Crystal & Symmetry & Case & Method & Remark & Result \\
\hline
dimolybdenum carbide & No. 60 & Cd-on-Mo substitution & PBEsol on r²SCAN geometries & not checked against measurements & heat of solution of cadmium (references: bulk Cd and bulk Mo) 2.89 eV \\
gas-phase dissociation SbH(NEtMe)2 → Sb(NEtMe)2 + H & - & - & B2GP-PLYP-D3(BJ)//ωB97X-D3(BJ) & not checked against measurements & 0 K bond dissociation energy 2.63 eV \\
wurtzite gallium(III) nitride & - & Mn-on-Ga substitution next to a B-on-Ga substitution, charge 0, spin 2, about C1 symmetry, nucleus: Ga with 4 N at 1.93 to 1.96 Å, 3.28 Å from the atom with the most spin & PBEsol on HSE06 geometries & - & e²qQ/h for ⁶⁹Ga 1.75 MHz; net spin within the atom's Voronoi cell 0.014 electrons \\
Si dangling bond bonded to three C atoms near the interface between nitrided SiO$_2$ and the polar faces of 4H-SiC & - & 0.7 Å into the 4H-SiC from interface 1, the Si face, (0001), of 4H-SiC against nitrided SiO2, total charge 0, reaction: Si• + H2S → Si-SH + H & DFT-r2SCAN & one path at one site in one model; the bonds that change differ from those named; the end was held apart, and is no minimum; not checked against measurements & ΔE$_{FS}$ vs. DB⁰ + H$_2$S(g) 0.82 eV \\
hydroxylated Al$_2$O$_3$(0001) of the α phase, with 15.3 bridging OH groups per nm² & - & reaction O-GaMe2* + H2O → O-GaMe(OH)* + CH4 (co-reactant's ligand exchange; following O-H* + GaMe3 → O-GaMe2* + CH4; the grafted Ga is bonded to one O and one OH of the surface), cell area 1.37 nm² & HSE06-D3(BJ)//r²SCAN+rVV10 & not checked against measurements & ΔE$_{rxn}$ (separated reactants → separated products) -0.71 eV; overall reaction energy at the most favourable site found (isolated reactants → isolated products) -1.08 eV; ΔE (separated reactants → adsorbed products, before desorption) -0.95 eV; desorption energy of the gas-phase product 0.24 eV \\
an O vacancy with added H near the interface of amorphous SiO2 on amorphous InGaZnO4 & - & 5.6 Å into the amorphous SiO2 from interface 2 & HISS & one site in one model; the passivant doesn't stay bonded at the defect; not checked against measurements & energy released on binding a free H atom, with the Fermi level at the valence-band maximum of amorphous InGaZnO$_4$ 4.25 eV; detachment energy of hydrogen as a free atom when the Fermi level lies at midgap of amorphous InGaZnO$_4$ 2.48 eV \\
rutile titania & No. 136 & vanadium-on-Ti substitution, net spin moment: 1 μB for charge 0, 2 μB for charge -1 & HISS & depends on the cell's size; such values missed their lab check & E(q = 0, R$_{eq}$ of q = -1) − E(q = 0, R$_{eq}$ of q = 0) 1.13 eV; Huang–Rhys factor for lattice relaxation after the charge-state change -1 → 0, evaluated in charge state 0 24; effective phonon energy ħΩ in charge state 0, along the 0/-1 configuration coordinate 42 meV; E(q = -1, R$_{eq}$ of q = 0) − E(q = -1, R$_{eq}$ of q = -1) 1.39 eV; Huang–Rhys factor for lattice relaxation after the charge-state change 0 → -1, evaluated in charge state -1 34; effective phonon energy ħΩ in charge state -1, along the 0/-1 configuration coordinate 37 meV \\
adsorbate-free cubic-phase TaN(100) with structural distortion & - & surface Ta atom (bonded to 5 N, and to S of the adsorbate; 0.1 Å below the adsorbate-free surface's top heavy atom) beside reacted SF4 (split into S (on Ta) and 4 × F (on Ta)), coverage = 0.65/nm2 & RPBE ΔSCF on r²SCAN+rVV10 geometries & its lab check passed, but had no case like this; the thin slab distorts; the surface is metastable, as it has a lower form; the slab is probably too thin, so it may be 0.4 eV off; its calibration, in a metal, may not carry over; other products may be lower & Ta 4f7/2 core-level binding energy relative to E$_F$ (calibrated against one experimental peak) 24.25 eV \\
AlCl3 adsorbed on Rh(100) & - & - & rev-vdW-DF2 & - & zero-point energy change on adsorption (ΔZPE) 0.01 eV; total net Bader charge summed over the adsorbate atoms 0.17 e; ΔΦ (after minus before adsorption) at one adsorbate per 1.16 nm² 0.34 eV; harmonic ν$_{max}$ of the adsorbate 511 cm^-1 \\
wurtzite AlN & P63mc & Be on Al's site next to C on N's site, charge +4, C1 symmetry, local vibrational mode: the 2nd highest of 3, shared by the defect's Be and C & DFT-r2SCAN & - & wave number within the harmonic approximation 1079 cm^-1; harmonic vibrational frequency (72-site supercell, single k-point) 1061 cm^-1; harmonic vibrational wavenumber after ¹²C → ¹³C isotopic substitution of the defect's C 1058 cm^-1 \\
wurtzite ZnO with Ca on 50% of the cation sites & - & stress-free, one quasi-random Zn24Ca24O48 cell & DFT-PBEsol & not checked against measurements & thickness coupling coefficient kt² 36.3 % \\
amorphous gallium zinc oxide with an atomic Ga:Zn ratio of 5:1 & - & O atom (bonded to 2 Ga and 1 Zn; 3.36 Å from the defect) at an O vacancy holding two H (charge +2; as one H on metal and a hydroxyl; the missing O was bonded to 2 Ga and 1 Zn; nearest metals Ga at 1.8 Å, Ga at 2.1 Å, Zn at 2.5 Å, Ga at 2.9 Å and Ga at 3.1 Å) & HSE06 on r²SCAN geometries & such values missed their lab check; a learned potential made the glass & oxygen-17 quadrupolar coupling C_Q 6.10 MHz \\